Computed values

Task: estimate the HSE06 result for AlCu (P6/mmm) (+2.4% axial strain in the [11̄00] direction).
Answer: frequency of the lowest Γ-point optical mode (negative values denote imaginary frequencies) 74.23 1/cm

Q: What does BLYP give for HfPtS₂Te₄Zr (Cm) (remark: doubtful: it includes the strain energy of another functional's geometry)?
A: The mixing energy relative to HfZrPtS₆ and HfZrPtTe₆ in the Cm structure is 99.03 meV per atom.

Q: What does PBEsol give for GaIrSrTi (F4̄3m)?
A: The enthalpy of formation is -0.14 eV per atom.

Task: estimate the PBEsol result for I₄Na₃Tl (Cmmm).
Answer: directional harmonic mean hole mass ⟨1/mh*⟩⁻¹ 1.184 m₀, Hill shear modulus 7.97 GPa, E_VRH 20.72 GPa, Voigt-Reuss-Hill Poisson ratio ν_VRH 0.299, speed of sound (longitudinal, polycrystalline) 2.460 km/s and isotropic aggregate VS 1.316 km/s

Task: estimate the RPA@r2SCAN result for CrWSi4 (F222) (remark: doubtful: the cell and its end members may not have kept one structure).
Answer: mixing energy relative to CrSi₂ and WSi₂ in the Fddd structure 15.75 meV per atom

Task: estimate the PBEsol result for CdPd₂V (Cmmm).
Answer: average volume per atom 15.0 A^3/atom

Task: estimate the r2SCAN+rVV10 result for Hf2ZrAg (P4/mmm) (on the lattice of Hf2NbAg).
Answer: density of states N(E) averaged over approximately EF ± 0.2 eV 1.048 states/eV per atom and Fermi velocity averaged over the Fermi surface 3.824 10⁵ m/s

Task: estimate the GW (G0W0@r2SCAN) result for HfS₆SnZr (Cm) ((001)-plane biaxial strain: +2%, cell clamped out of plane).
Answer: calculated direct band gap 2.094 eV

Q: What does HSEsol give for Ag2NiCu (P4/mmm)?
A: The density of states N(E) averaged over approximately EF ± 0.2 eV is 0.344 states/eV per atom and the Fermi velocity averaged over the Fermi surface is 8.084 10⁵ m/s.

Task: estimate the PBEsol result for GeNiSr (P4/nmm).
Answer: bulk modulus B0 36 GPa

Q: What does PBEsol give for CaCo3B (Pm-3m) (remark: without LO-TO splitting)?
A: The top zone-centre optical mode is 618 1/cm.

Q: What does LDA give for Sc2PbSb (R-3m)?
A: The enthalpy of formation is -0.68 eV per atom.

Q: What does HSE06 give for Al₂Ga₂S₅Se (C2)?
A: The calculated direct band gap is 2.328 eV.

Q: What does PET-OMat-S (machine-learned potential) give for Au₂BaGa₂ (I4/mmm)?
A: The C44 is 23.49 GPa, the Voigt-Reuss-Hill Poisson ratio ν_VRH is 0.370, the speed of sound (longitudinal, polycrystalline) is 2.879 km/s, the isotropic aggregate VS is 1.308 km/s and the Debye temperature ΘD from the average sound velocity is 152.2 K.

Task: estimate the PBEsol result for N₂SSnY₄ (P6̄m2).
Answer: frequency of the lowest Γ-point optical mode (negative values denote imaginary frequencies) 69.99 1/cm, basal-plane resistivity due to electron-phonon scattering at 300 K 17.58 uOhm cm, phonon-induced electrical resistivity in the c direction at 300 K 287.3 uOhm cm, electron-phonon interaction constant lambda 0.269 and electron mean free path at 300 K 8.685 nm

Q: What does HISS give for La2Rh4NiPtB2 (I4/mmm)?
A: The density of states N(E) averaged over approximately EF ± 0.4 eV is 0.120 states/eV per atom, the largest normal-mode wavenumber at the simulation cell's Brillouin-zone center is 612.2 1/cm and the mixing energy relative to LaRh₂PtB and LaRh₂NiB in the P4/mmm structure is -2.232 meV per atom.

Task: estimate the AM05 result for GeLi₄N₆SnSr₃ (Cm) (remark: doubtful).
Answer: directional harmonic mean hole mass ⟨1/mh*⟩⁻¹ 1.353 m₀

Task: estimate the BEEF-vdW result for S₅Se₃Sn₃W (Pm) (remark: doubtful: it relaxed to a cell whose proportions differ from the given one's by over 8%).
Answer: average volume per atom 26.4 A^3/atom

Q: What does PBEsol give for Cd7Se5Te2 (R3m) (remark: without LO-TO splitting)?
A: The top zone-centre optical mode is 192 1/cm.

Task: estimate the PET-OMat-S (machine-learned potential) result for Be₂P₃Pb₂Sb (C2).
Answer: frequency of the lowest Γ-point optical mode (negative values denote imaginary frequencies) 63.77 1/cm

Q: What does vdW-DF-C09 give for LaGa2AlSb4 (C2/m) (on the lattice of InGa2AlSb4)?
A: The density of states N(E) averaged over approximately EF ± 0.2 eV is 0.491 states/eV per atom.

Q: What does rVV10 give for MoSTe₇Zr₃ (P3m1)?
A: The C33 is 38.84 GPa, the C44 is 14.85 GPa and the Voigt-Reuss-Hill Poisson ratio ν_VRH is 0.244.

Q: What does PBEsol give for Ti4WZn3 (P4/mmm)?
A: The C33 is 168.9 GPa, the C44 is 86.35 GPa, the Voigt-Reuss-Hill Poisson ratio ν_VRH is 0.307, the speed of sound (longitudinal, polycrystalline) is 5.301 km/s, the isotropic aggregate VS is 2.796 km/s and the Debye temperature ΘD from the average sound velocity is 375.9 K.

Task: estimate the GFN1-xTB (tight binding) result for In3Ga4P6As (R3m) (-1.5% biaxial strain in the (0001) plane).
Answer: strain energy 4.619 meV per atom and mean biaxial stress (tension positive) -2.114 GPa

Task: estimate the optB88-vdW result for F₆In₂Zr (P3̄m1).
Answer: enthalpy of formation -3.11 eV per atom

Q: What does r2SCAN+D3(BJ) give for Hf₂S₂Se₄Ta (P3m1)?
A: The average volume per atom is 23.2 A^3/atom.

Q: What does MACE-MPA-0 (machine-learned potential) give for cubic calcium hexafluorozirconate (Fm3̄m) (under biaxial strain of +2.4% in the (001) plane)?
A: The average volume per atom is 21.1 A^3/atom.

Task: estimate the HSE06 result for Ga₃Ru (P4₂/mnm) (remark: doubtful: two programs disagree under PBEsol).
Answer: calculated density 7.356 g/cc

Task: estimate the HSEsol result for Cd₂Ir₃Zr₂ (R3̄m) (-2.4% axial strain in the [11̄00] direction).
Answer: density of states N(E) averaged over approximately EF ± 0.2 eV 0.398 states/eV per atom, strain energy 6.371 meV per atom and σ (uniaxial, tension positive) -4.616 GPa

Task: estimate the r2SCAN+rVV10 result for CuGa₄InTe₈ (P4̄2m).
Answer: directional harmonic mean hole mass ⟨1/mh*⟩⁻¹ 0.249 m₀

Task: estimate the r²SCAN result for V5Pd (Cmmm) (on the lattice of Nb5Pd) (remark: doubtful; without LO-TO splitting).
Answer: top zone-centre optical mode 178 1/cm

Task: estimate the PBEsol result for BCaCu₃ (P6̄m2).
Answer: C33 102.9 GPa, C44 26.16 GPa, polarization-averaged intraband plasma energy 5.911 eV, bare in-plane plasma frequency ωp,ab 4.494 eV, ħω_p,c 8.027 eV and ρ0λ averaged over transport directions 10.10 10⁻¹⁶ Ω m²